{"compound": "α-cristobalite SiO2(101) with 4.9 single silanols per nm²", "system": "band of the O-H stretch of weakly hydrogen-bonded OH bonded to Si (the higher in wavenumber of 2 such; 3 modes per cell) at the reacting site after the step O-SiMe3* + [AlMe2(OiPr)]2 → O-Al2Me3(OiPr)2* + SiMe4 (earlier: SiMe3(NMe2) binds at O-H and loses NMe2 as HNMe2), 1.6 nm² cell", "method": "rev-vdW-DF2", "remark": "the product may have lower forms", "mean bond distance of the stretching bonds [Å]": 0.976}